Simulation summary

We ran r2SCAN+rVV10 on isopropoxodimethylaluminium adsorbed on a full inhibitor layer of aniline (bound by aniline → C6H6N* + ½ H2; 1.9 per nm²) on bare Ru(0001) (1.57 nm² cell) and found that its closest Al···N contact, Al of the molecule to N of an inhibitor is 1.93 Å, its vertical position of the precursor's Al atom relative to the topmost non-hydrogen atom of the unperturbed layer, positive above is 1.2 Å and its Bader net charge of the adsorbate is 0.04 e.